DFT results

## Co3NiSi2 (space group Pmn21), Ir substituting for Co (site 2 of 3), 1 in 12
r2SCAN meta-GGA results
DOS near EF (about ±0.4 eV): 0.469 states/eV per atom
spin polarization near the Fermi level: -24.33 %
net μ_spin per cell: 9.716 μ_B
maximum spin magnetic moment on a single atom: 1.182 μ_B

## Al₃Ir (space group P6₃/mmc, hexagonal), Ta-on-Ir substitution, doped with 12.5% tantalum
r2SCAN meta-GGA results
DOS near EF (about ±0.4 eV): 0.159 states/eV per atom

## BiZr₈ (space group I4/mmm, tetragonal), neutral Zr vacancy defect (next to 1 Bi and 11 Zr), 27-site supercell
DFT (PBEsol) results
DOS near EF (about ±0.4 eV): 1.182 states/eV per atom

## VSiC₂ (space group P3m1, trigonal), neutral vanadium self-interstitial, 48-site supercell
r2SCAN-L results
DOS near EF (about ±0.4 eV): 0.448 states/eV per atom

## Sc5CSe4 (space group I4/m), neutral Sc interstitial, 30-atom cell
DFT (PBEsol) results
DOS near EF (about ±0.4 eV): 0.479 states/eV per atom

## Ti₄C₃Sb (space group P6₃/mmc, hexagonal)
DFT (PBEsol) results
DOS near EF (about ±0.4 eV): 0.403 states/eV per atom

## Ga₂Zn₇Sc₃ (space group C2/m, monoclinic)
HSEsol results
DOS near EF (about ±0.4 eV): 0.477 states/eV per atom

## TaMoSi2C4 (space group P3m1), Ga substituting for Mo, 1 in 4
HSE06 hybrid DFT results
DOS near EF (about ±0.4 eV): 0.246 states/eV per atom

## Zr₅BSn₃ (space group P6₃/mcm, hexagonal), neutral Sn vacancy defect, 36-site supercell
WC results
DOS near EF (about ±0.4 eV): 0.685 states/eV per atom

## NbVB (space group I4/mmm), neutral B vacancy, 30-atom cell
r2SCAN meta-GGA results
DOS near EF (about ±0.4 eV): 0.495 states/eV per atom

## PtScGe (space group Pnma, orthorhombic)
BEEF-vdW results
DOS near EF (about ±0.4 eV): 0.442 states/eV per atom

## CaAu2In2 (space group P-1), Cd substituting for In (5-fold site), 1 in 12
HSE06 hybrid DFT results
DOS near EF (about ±0.4 eV): 0.236 states/eV per atom

## Al₃AuCa₃Ge₂ (space group P31m, trigonal), neutral Al-on-Ca antisite, 27-site supercell
r2SCAN+SOC results
DOS near EF (about ±0.4 eV): 0.224 states/eV per atom

## AlPtCaBa (space group R3m, rhombohedral), Au-on-Pt substitution, doped with 14.3% gold
DFT (PBEsol) results
DOS near EF (about ±0.4 eV): 0.892 states/eV per atom

## SnTi₃ (space group Pm3̄m, cubic), Sc-on-Ti substitution, doped with 8.33% scandium
r2SCAN meta-GGA results
DOS near EF (about ±0.4 eV): 1.336 states/eV per atom

## SnGe (space group Cm), Bi substituting for Ge (site 4 of 4), 1 in 16
r2SCAN meta-GGA results
DOS near EF (about ±0.4 eV): 0.192 states/eV per atom